Relaxed structures from a DFT study of Co(CO) adsorbed on Al/Co-terminated CoAl(110) precovered with 6.6 Al(CH3) per nm²

They can include metastable forms and reference structures, such as a clean host or a free molecule. Learned potentials proposed many of the starting structures, and made any amorphous part.

A slab (Al38C7Co33H18O), relaxed in rev-vdW-DF2 with the first 32 atoms held:
97
Lattice="9.8332 0 0 -3.2777 9.2708 0 0 0 25" pbc="T T F"
Al 0 0 6
Co 2.458 0 6
Al 4.917 0 6
Co 7.375 0 6
Co -0.819 2.318 6
Al 1.639 2.318 6
Co 4.097 2.318 6
Al 6.555 2.318 6
Al -1.639 4.635 6
Co 0.819 4.635 6
Al 3.278 4.635 6
Co 5.736 4.635 6
Co -2.458 6.953 6
Al 0 6.953 6
Co 2.458 6.953 6
Al 4.917 6.953 6
Co 0.819 1.159 8.007
Al 3.278 1.159 8.007
Co 5.736 1.159 8.007
Al 8.194 1.159 8.007
Al 0 3.477 8.007
Co 2.458 3.477 8.007
Al 4.917 3.477 8.007
Co 7.375 3.477 8.007
Co -0.819 5.794 8.007
Al 1.639 5.794 8.007
Co 4.097 5.794 8.007
Al 6.555 5.794 8.007
Al -1.639 8.112 8.007
Co 0.819 8.112 8.007
Al 3.278 8.112 8.007
Co 5.736 8.112 8.007
Al 4.905 0.004 10.019
Co 7.379 0.006 9.996
Al 1.64 2.32 10.011
Co 4.085 2.33 10.022
Al 6.553 2.312 9.996
Co 9.005 2.305 9.989
Al -1.637 4.637 10.011
Co 0.828 4.647 9.996
Al 3.287 4.633 10.043
Co 5.726 4.637 10.012
Co -2.443 6.946 10.022
Al 4.924 6.944 10.019
Al -0.006 6.962 10.043
Co 2.46 6.956 10.009
Co -0.815 9.261 10.012
Al 6.55 9.267 9.996
Co 0.811 1.147 11.945
Co 7.366 3.465 11.946
Co 5.732 1.15 11.966
Al -0.032 3.432 11.963
Al 1.692 5.87 12.002
Al 3.293 8.133 11.988
Co 5.729 8.105 11.967
Al 3.246 1.182 12.059
Al 4.956 3.436 12.114
Co 2.448 3.478 12.064
Co -0.814 5.786 12.064
Co 4.139 5.789 12.117
Al 6.588 5.772 12.059
Al -1.69 8.136 12.114
Co 0.801 8.15 12.116
Al 8.192 1.155 12.209
Co 0.852 4.681 13.847
Al 5.058 0.15 13.937
Al 5.011 7.135 13.938
Al 1.268 2.261 14.015
Al 8.265 4.27 14.016
Al 3.245 4.589 14.08
Al -0.03 6.907 14.08
H 4.989 3.368 15.532
C 1.033 4.935 15.535
H -1.748 8.156 15.536
C 4.081 3.946 15.753
C -0.906 7.485 15.755
C 5.342 0.283 15.877
C 1.24 1.551 15.856
C 7.601 4.017 15.857
C 5.042 7.444 15.878
H 0.419 0.823 15.956
H 7.199 2.997 15.966
H 6.291 0.801 16.082
H 2.168 1.031 16.133
H 6.793 4.712 16.124
H 5.185 8.516 16.085
H 3.377 3.288 16.285
H -1.298 6.605 16.287
H 5.879 6.902 16.346
H 4.537 0.867 16.35
H 4.358 4.751 16.449
H 4.114 7.121 16.375
H 2.098 8.569 16.368
H -0.233 8.009 16.451
H 1.071 2.357 16.584
H -1.419 4.142 16.587
O 1.126 5.065 16.695

A slab (Al38C7Co33H18O), relaxed in rev-vdW-DF2 with the first 32 atoms held:
97
Lattice="9.8332 0 0 -3.2777 9.2708 0 0 0 25" pbc="T T F"
Al 0 0 6
Co 2.458 0 6
Al 4.917 0 6
Co 7.375 0 6
Co -0.819 2.318 6
Al 1.639 2.318 6
Co 4.097 2.318 6
Al 6.555 2.318 6
Al -1.639 4.635 6
Co 0.819 4.635 6
Al 3.278 4.635 6
Co 5.736 4.635 6
Co -2.458 6.953 6
Al 0 6.953 6
Co 2.458 6.953 6
Al 4.917 6.953 6
Co 0.819 1.159 8.007
Al 3.278 1.159 8.007
Co 5.736 1.159 8.007
Al 8.194 1.159 8.007
Al 0 3.477 8.007
Co 2.458 3.477 8.007
Al 4.917 3.477 8.007
Co 7.375 3.477 8.007
Co -0.819 5.794 8.007
Al 1.639 5.794 8.007
Co 4.097 5.794 8.007
Al 6.555 5.794 8.007
Al -1.639 8.112 8.007
Co 0.819 8.112 8.007
Al 3.278 8.112 8.007
Co 5.736 8.112 8.007
Al 0.003 0.004 10.018
Co 2.458 0 10.02
Co 7.375 0 9.997
Co -0.814 2.304 10
Al 1.639 2.316 10.038
Co 4.083 2.327 10.022
Al 6.543 2.318 9.999
Al -1.642 4.645 10.01
Co 0.819 4.635 9.998
Al 3.281 4.626 10.01
Co 5.736 4.635 10.003
Co -2.445 6.943 10.022
Al 0 6.955 10.038
Co 2.453 6.966 10.001
Al 4.929 6.952 9.999
Al 1.636 9.267 10.018
Co 7.362 3.51 11.933
Co 4.11 5.761 11.933
Co 5.713 1.13 11.966
Al 3.266 1.18 12.048
Al -0.027 3.409 11.989
Al 1.667 5.862 11.989
Al -1.628 8.091 12.048
Co 5.759 8.14 11.965
Co 0.811 1.117 12.11
Al 8.114 1.2 12.073
Al 4.951 3.446 12.144
Co 2.47 3.501 12.068
Co -0.831 5.769 12.068
Al 6.521 5.824 12.145
Al 3.358 8.071 12.074
Co 0.828 8.153 12.11
Co 0.821 4.636 13.856
Al 5.087 0.128 13.951
Al 8.239 4.264 14.023
Al 3.236 5.003 14.022
Al 6.383 9.143 13.951
Al 1.616 2.38 14.073
Al 0.021 6.89 14.073
H 6.365 3.542 15.643
C 0.822 4.641 15.572
H 5.118 5.707 15.642
C 2.401 1.876 15.82
C 7.413 3.852 15.767
C 4.068 5.404 15.767
C -0.769 7.39 15.819
C 5.52 0.119 15.867
H 2.796 0.856 15.875
H -1.209 8.392 15.859
C 5.945 9.153 15.866
H 8.401 0.598 16.032
H 3.03 8.64 16.047
H 3.231 2.563 16.054
H -1.566 6.672 16.072
H 5.915 1.1 16.176
H 7.968 3.008 16.212
H 3.519 6.249 16.217
H 5.592 8.159 16.184
H 0.225 0.174 16.515
H 4.028 4.577 16.491
H 7.448 4.676 16.495
H 1.392 9.144 16.516
H 1.658 1.993 16.625
H -0.016 7.321 16.619
O 0.822 4.643 16.741

A slab (Al38C7Co33H18O), relaxed in rev-vdW-DF2 with the first 32 atoms held:
97
Lattice="9.8332 0 0 -3.2777 9.2708 0 0 0 25" pbc="T T F"
Al 0 0 6
Co 2.458 0 6
Al 4.917 0 6
Co 7.375 0 6
Co -0.819 2.318 6
Al 1.639 2.318 6
Co 4.097 2.318 6
Al 6.555 2.318 6
Al -1.639 4.635 6
Co 0.819 4.635 6
Al 3.278 4.635 6
Co 5.736 4.635 6
Co -2.458 6.953 6
Al 0 6.953 6
Co 2.458 6.953 6
Al 4.917 6.953 6
Co 0.819 1.159 8.007
Al 3.278 1.159 8.007
Co 5.736 1.159 8.007
Al 8.194 1.159 8.007
Al 0 3.477 8.007
Co 2.458 3.477 8.007
Al 4.917 3.477 8.007
Co 7.375 3.477 8.007
Co -0.819 5.794 8.007
Al 1.639 5.794 8.007
Co 4.097 5.794 8.007
Al 6.555 5.794 8.007
Al -1.639 8.112 8.007
Co 0.819 8.112 8.007
Al 3.278 8.112 8.007
Co 5.736 8.112 8.007
Al 4.905 0.003 10.019
Co 7.379 0.005 9.995
Al 1.641 2.32 10.014
Co 4.085 2.332 10.024
Al 6.551 2.31 9.994
Co 9.004 2.304 9.987
Al -1.637 4.637 10.007
Co 0.829 4.646 9.998
Al 3.288 4.635 10.044
Co 5.725 4.637 10.013
Co -2.443 6.945 10.022
Al 4.924 6.945 10.016
Al -0.007 6.96 10.045
Co 2.458 6.955 10.011
Co -0.814 9.261 10.012
Al 6.553 9.269 9.995
Co 7.365 3.46 11.932
Co 0.815 1.144 11.952
Co 5.731 1.149 11.968
Al -0.028 3.421 11.957
Al 1.688 5.869 12.013
Al 3.293 8.133 11.987
Co 5.734 8.11 11.959
Al 3.25 1.181 12.056
Al 4.955 3.44 12.126
Co 2.458 3.486 12.071
Co -0.818 5.776 12.062
Co 4.143 5.801 12.109
Al 6.59 5.769 12.062
Al -1.688 8.132 12.116
Co 0.799 8.148 12.117
Al 8.191 1.155 12.205
Co 0.825 4.654 13.847
Al 5.059 0.14 13.938
Al 5.028 7.152 13.933
Al 1.328 2.264 14.016
Al 8.258 4.186 14.012
Al 3.224 4.655 14.086
Al -0.034 6.887 14.081
C 0.89 4.826 15.552
H -1.756 8.124 15.551
C 1.481 1.55 15.848
H 6.735 3.066 15.77
C 7.633 3.695 15.82
C 4.068 4.244 15.825
C -0.92 7.442 15.759
C 5.372 0.244 15.876
H 5.131 4.509 15.863
C 5.105 7.473 15.869
H 2.356 0.901 15.98
H 3.988 3.162 16.022
H 6.35 0.712 16.07
H 0.593 0.942 16.087
H 5.311 8.537 16.063
H 8.435 3.115 16.308
H -1.322 6.552 16.268
H 5.917 6.886 16.327
H 4.606 0.86 16.373
H 4.17 7.201 16.381
H 2.086 8.525 16.357
H 7.419 4.554 16.475
H -0.25 7.941 16.474
H 1.543 2.362 16.587
H 3.557 4.761 16.651
O 0.904 4.907 16.719

A slab (Al38C7Co33H18O, net moment 0.8 μB), relaxed in rev-vdW-DF2 with the first 32 atoms held:
97
Lattice="9.8332 0 0 -3.2777 9.2708 0 0 0 25" pbc="T T F"
Al 0 0 6
Co 2.458 0 6
Al 4.917 0 6
Co 7.375 0 6
Co -0.819 2.318 6
Al 1.639 2.318 6
Co 4.097 2.318 6
Al 6.555 2.318 6
Al -1.639 4.635 6
Co 0.819 4.635 6
Al 3.278 4.635 6
Co 5.736 4.635 6
Co -2.458 6.953 6
Al 0 6.953 6
Co 2.458 6.953 6
Al 4.917 6.953 6
Co 0.819 1.159 8.007
Al 3.278 1.159 8.007
Co 5.736 1.159 8.007
Al 8.194 1.159 8.007
Al 0 3.477 8.007
Co 2.458 3.477 8.007
Al 4.917 3.477 8.007
Co 7.375 3.477 8.007
Co -0.819 5.794 8.007
Al 1.639 5.794 8.007
Co 4.097 5.794 8.007
Al 6.555 5.794 8.007
Al -1.639 8.112 8.007
Co 0.819 8.112 8.007
Al 3.278 8.112 8.007
Co 5.736 8.112 8.007
Al 4.906 0.013 10.026
Co 7.356 0 10.004
Co -0.811 2.32 10.043
Al 1.627 2.31 9.996
Co 4.103 2.324 10.01
Al 6.564 2.309 10.021
Al -1.627 4.628 10.023
Co 0.811 4.636 10.009
Co 5.746 4.626 10.019
Al 3.289 4.654 9.986
Co -2.445 6.945 10.006
Al 4.908 6.948 10
Al -0.008 6.96 10.021
Co 2.454 6.974 10.019
Co -0.827 9.268 10.039
Al 6.554 9.264 10.014
Co 2.461 3.513 11.929
Al 1.646 5.803 11.947
Al 8.223 1.087 11.998
Al 3.245 1.207 11.994
Al 4.947 3.469 12.007
Al 6.544 5.805 11.969
Al 3.246 8.138 12.042
Co 5.688 8.055 11.967
Co 0.784 1.112 12.137
Co 5.743 1.168 12.112
Al 0.043 3.47 12.1
Co 7.41 3.458 12.104
Co -0.814 5.788 12.101
Co 4.093 5.795 12.113
Al -1.695 8.093 12.072
Co 0.789 8.132 12.107
C 0.82 0.942 13.892
Co 2.172 2.293 13.939
Al 3.235 4.543 13.866
Al 4.961 7.083 13.943
Al 4.619 0.224 14.005
Al 6.749 2.178 13.983
Al 8.031 4.751 13.97
Al 0.184 6.842 13.97
O 0.705 0.609 15.043
C 3.063 3.597 15.634
H 2.628 2.571 15.784
C 7.506 5.124 15.849
C 0.672 6.37 15.839
C 7.316 1.868 15.856
C 4.772 7.325 15.892
C 4.376 0.319 15.977
H 8.37 2.164 15.978
H 6.481 4.772 16.043
H 0.523 5.297 16.031
H 1.726 6.614 16.042
H 7.247 0.799 16.103
H 4.079 3.513 16.056
H 7.539 6.201 16.073
H 3.799 7.801 16.099
H 3.333 0.081 16.242
H 2.467 4.245 16.296
H 5.556 7.993 16.281
H 4.607 1.318 16.37
H 4.804 6.384 16.462
H 1.747 8.876 16.507
H 6.723 2.421 16.599
H 8.164 4.614 16.568
H 0.064 6.921 16.572

A slab (Al38C6Co32H18), relaxed in rev-vdW-DF2 with the first 32 atoms held:
94
Lattice="9.8332 0 0 -3.2777 9.2708 0 0 0 25" pbc="T T F"
Al 0 0 6
Co 2.458 0 6
Al 4.917 0 6
Co 7.375 0 6
Co -0.819 2.318 6
Al 1.639 2.318 6
Co 4.097 2.318 6
Al 6.555 2.318 6
Al -1.639 4.635 6
Co 0.819 4.635 6
Al 3.278 4.635 6
Co 5.736 4.635 6
Co -2.458 6.953 6
Al 0 6.953 6
Co 2.458 6.953 6
Al 4.917 6.953 6
Co 0.819 1.159 8.007
Al 3.278 1.159 8.007
Co 5.736 1.159 8.007
Al 8.194 1.159 8.007
Al 0 3.477 8.007
Co 2.458 3.477 8.007
Al 4.917 3.477 8.007
Co 7.375 3.477 8.007
Co -0.819 5.794 8.007
Al 1.639 5.794 8.007
Co 4.097 5.794 8.007
Al 6.555 5.794 8.007
Al -1.639 8.112 8.007
Co 0.819 8.112 8.007
Al 3.278 8.112 8.007
Co 5.736 8.112 8.007
Al -0.001 0.018 10.007
Co 2.458 0 10.028
Co 7.375 0 9.995
Co -0.808 2.318 10.013
Al 1.639 2.318 10.038
Co 4.087 2.321 10.014
Al 6.555 2.319 9.993
Co 0.819 4.636 10.033
Al 3.278 4.617 10.009
Co 5.736 4.635 10
Al -1.639 4.654 10.009
Co -2.448 6.95 10.014
Al -0.001 6.953 10.038
Co 2.447 6.953 10.013
Al 4.917 6.952 9.993
Al 1.639 9.253 10.007
Co 5.722 1.115 11.941
Co 7.391 3.521 11.941
Co 4.081 5.75 11.942
Co 5.75 8.156 11.941
Al 3.292 1.158 12.013
Al -0.002 3.47 12.024
Al 1.641 5.801 12.024
Al -1.654 8.113 12.013
Co 0.801 1.154 12.134
Al 8.118 1.209 12.067
Al 4.992 3.43 12.085
Co 2.479 3.481 12.137
Co -0.84 5.79 12.137
Al 6.48 5.841 12.085
Co 0.837 8.117 12.134
Al 3.354 8.062 12.068
Al 5.107 0.168 13.928
Al 8.048 4.435 13.928
Al 3.423 4.836 13.928
Al 6.364 9.103 13.927
Al 1.686 2.283 14
Al -0.048 6.989 14.001
C 5.43 0.384 15.859
C 7.866 4.098 15.861
C 3.605 5.172 15.862
C 6.034 8.887 15.857
H 6.291 1.055 16.006
C 1.824 2.162 15.97
H 7.504 3.07 16.019
H 3.977 6.196 16.021
C -0.192 7.108 15.97
H 5.172 8.216 16
H 1.78 1.118 16.313
H 2.757 2.607 16.343
H 4.337 4.481 16.313
H 7.125 4.782 16.309
H -1.129 6.669 16.339
H -0.144 8.152 16.315
H 9.084 0.573 16.354
H 4.566 0.832 16.375
H -1.026 4.222 16.419
H 2.66 5.058 16.416
H -2.937 8.44 16.378
H 2.377 8.699 16.357
H 0.987 2.696 16.452
H 0.64 6.569 16.455
